First-principles data

crystal; space group; case; functional; remark; result
IrOCl4⁻(g) → IrCl4(g) + O⁻(g); -; -; ωB97M-V//ωB97X-D3(BJ); not checked against measurements; 0 K dissociation energy 6.19 eV
4H-carborundum; P6_3mc; Co_Si defect, at the h site of Si, total magnetic moment 4 μ_B for q = -1 and 3 μ_B for q = -2; HSE06 + one-dimensional multiphonon theory; "the spin is unsure; other routes probably dominate; such values missed their lab check badly, and real capture can be far faster"; "direct multiphonon electron capture cross-section at 300 K, charge state -1 4.1e-22 cm²; direct multiphonon electron capture cross-section at 150 K, charge state -1 9.1e-23 cm²; direct multiphonon electron capture cross-section at 450 K, charge state -1 1.3e-21 cm²; nonradiative electron capture coefficient at 300 K, direct multiphonon emission, for a center initially in charge state -1 8.2e-15 cm³/s; apparent activation energy for thermally activated electron capture, from σn(T) near 300 K, capture at charge -1 0.06 eV"
AlN(0001), with NH2 on three in four of the top Al atoms and NH3 on the rest, carrying the product of N-H* + MoO2Cl2 → N-MoO2Cl* + HCl; -; reaction MoO2Cl* + H2 → MoHO2* + HCl, 1.00 nm² cell, gas at 10 Pa; transition-state theory on HSE06-D3(BJ)//r²SCAN+rVV10; "not checked against measurements; the polar slab has an unscreened field; the precursor's own reaction is doubtful; the reference surface relaxed to a lower form"; "activation energy of the reaction from the adsorbed state, from the local Arrhenius slope at 250 °C 1.45 eV; log10 k_fwd (k_fwd in s⁻¹, adsorbed reactant) at 250 °C -4.6; base-10 logarithm of the reactive sticking coefficient, 250 °C -17.1"
oxygen-vacancy–hydrogen complex near the interface of an amorphous Al2O3 film on amorphous InGa3Zn2O8; -; 5.2 Å from interface 1 on the amorphous Al2O3 side; TASK; "one site in one model; one charge is only metastable; the passivant doesn't stay bonded at the defect; the same calculation in HSE06 missed its lab check"; "(+3/+2) charge transition level above the VBM of amorphous InGa3Zn2O8 3.23 eV; (+2/+1) charge transition level above the VBM of amorphous InGa3Zn2O8 -0.20 eV"
isolated neutral Li–Sc diatomic system; -; energetically lowest electronic state obtained; scalar-relativistic r²SCAN; -; "ε_HOMO(R = 1.3 Å) -3.80 eV; ε_HOMO(R = 1.4 Å) -3.79 eV; ε_HOMO(R = 1.5 Å) -3.78 eV; ε_HOMO(R = 1.6 Å) -3.75 eV; ε_HOMO(R = 1.8 Å) -3.70 eV; ε_HOMO(R = 2 Å) -3.66 eV"
amorphous InGaZnO_x (In/Ga/Zn molar ratio 1/3/6); -; "Zn atom (bonded to 4 O; to 5 O without the defect; 3.99 Å from the defect) at interstitial H (charge -1; as a hydroxyl; nearest metals Ga at 2.3 Å, Zn at 2.4 Å, Zn at 2.7 Å, Zn at 2.8 Å and In at 3.0 Å)"; r2SCAN meta-GGA; "not checked against measurements; a learned potential made the glass; metals trap two of the electrons, and in HSE06 such forms are almost never as stable as charge +1; without the cell's charged background, about 0.2 eV higher per unit of positive charge; with the core hole its sign may differ"; "Zn 1s binding energy shift in the initial-state approximation, relative to the Zn mean in the pristine film 0.40 eV; initial-state contribution to the Zn 1s binding energy shift, referenced to the same atom with no defect present 0.15 eV"
amorphous InGaZnO_x (In/Ga/Zn molar ratio 2/2/1); -; "Zn atom (neighbours O at 1.92, 1.98, 2.01 and 2.49 Å; H at 1.68 Å; nearest metal Ga at 2.87 Å; 1.68 Å from the defect) at interstitial H (charge -1; as H on metal; nearest metals Zn at 1.7 Å, Ga at 1.7 Å, Ga at 3.1 Å, Ga at 3.4 Å and Zn at 3.5 Å)"; LAK ΔSCF on r²SCAN geometries; "not checked against measurements; a learned potential made the glass; usually not the lowest form at this charge; without the cell's charged background, about 0.2 eV higher per unit of positive charge"; ΔEB(Zn 2p) with respect to the pristine-film Zn average -0.12 eV
aqueous cleavage of the Ge-Ge bond of GeH3-GeH3 (a cluster model of germanium) by F⁻; -; 1 M etchant, +3 explicit H2O, direct reaction, no adduct formed; LC-ωPBE-D3(BJ)/SMD//B3LYP-D4; "this method missed its lab check; no saddle was found, so a constrained structure stands in for it"; "TS1 Gibbs energy minus the sum of the isolated reactant Gibbs energies (Ge-F formation, Ge-Ge scission, T = 25 °C) 155.9 kJ mol⁻¹; Gibbs energy at 25 °C of the second transition state, where the germanium–oxygen bond forms, referenced to infinitely separated reactants 157.1 kJ mol⁻¹"
amorphous InGaZnO_x (In/Ga/Zn molar ratio 4/2/3); -; In atom (bonded to 5 O at 2.05 to 2.23 Å), defect-free, melt-quenched sample 4; LAK on r²SCAN geometries; "such values missed their lab check, which had only other elements; a learned potential made the glass"; indium-115 quadrupolar coupling C_Q -273 MHz
(111) fcc Ir/(001) C49 ZrSi2 heterojunction; -; bottom-to-top order, 17:4 surface-cell match, maximum strain 1.6%, 11° twist between close-packed rows of successive crystals; PBEsol + Landauer transport; "the same calculation in r2SCAN missed its lab check on sharp joins of pure metals; an idealized interface; may not be converged"; "Sharvin-corrected specific resistance 3.47 fΩ m²; ⟨R⟩ for electrons impinging from the bottom Ir lead 89.6 %; average electron reflection probability on incidence from the upper ZrSi2 47.7 %; Landauer conductance per unit area 0.1980 ×10¹⁵ S/m²"
clean (100) surface of TiN; -; "reaction RuO4 → RuO3* + O* at a full inhibitor layer of pyridine (bound by pyridine → C5H4N* + ½ H2; 4.5 per nm²), 1.78 nm² supercell, gas pressure 10 Pa"; transition-state theory on rev-vdW-DF2//r²SCAN+rVV10; "not checked against measurements; from a constrained structure, not a true saddle; its electronic state is in doubt; other bonds change too; the adsorbed precursor is ionized, so this holds only at about one per cell; with estimated vibrations"; "log10 of the net rate per site in s⁻¹ at 150 °C, ignoring competing reactions 4.3; log10 of the net rate per site in s⁻¹ at 250 °C, ignoring competing reactions 4.3; log10 of the net rate per site in s⁻¹ at 350 °C, ignoring competing reactions 4.2"
gas-phase dissociative ionization e⁻ + W(O)Me → WO + CH3⁺ + 2 e⁻; -; -; CCSD(T)//ωB97X-D3(BJ); "not checked against measurements; a ground state's spin is unsure"; thermochemical onset at 0 K 12.34 eV
amorphous SiO2 surface bearing 4.1 Si-CH3 groups per square nanometer; -; etch step (*O)3Si(CH3) + HF(g) + HF(g) → (*O)2SiF(CH3) + *OH + HF(g) (HF breaking the Si-O back bond, with a second HF as the proton's relay), Si site, reactant r(Si-O) = 1.62, 1.64, 1.67 Å and r(Si-C) = 1.85 Å, rupture of the 1.62 Å bond, A_cell = 1.45 nm²; r²SCAN+rVV10; "one patch of a glass that a learned potential made; one site of one small amorphous model"; "vacuum-referenced highest occupied eigenvalue of the slab prior to the step -7.25 eV; vacuum-aligned LUMO level of the starting slab -1.11 eV"
gas-phase dissociation MoMe(CO)3⁺ → Mo(CO)3 + CH3⁺; -; -; ωB97M-V//ωB97X-D3(BJ); not checked against measurements; 0 K dissociation energy 4.37 eV
reaction AlH2* + CoCl2* → AlH2Cl* + CoCl* on the Al/Co-terminated CoAl(110) surface; -; -; rev-vdW-DF2; "the saddle is only one stage's, and another may be higher; DFT didn't follow the whole path"; "dTS(Co-Cl), breaking bond 2.63 Å; Al–Cl distance in the transition state, forming bond 2.35 Å; magnitude of the imaginary frequency at the transition state in the rigid-slab approximation 26 cm^-1; net adsorbate charge at the transition state from Bader analysis -0.62 e; ΔE_ZPE‡ for the forward reaction -0.02 eV"
amorphous InGaZnO_x (In/Ga/Zn molar ratio 2/1/2); -; O atom (bonded to 2 In, 1 Ga and 1 Zn at 1.87 to 2.51 Å), defect-free, melt-quenched sample 2; r²SCAN with semicore states; "such values missed their lab check; a learned potential made the glass"; ¹⁷O quadrupole coupling constant (C_Q) -1.98 MHz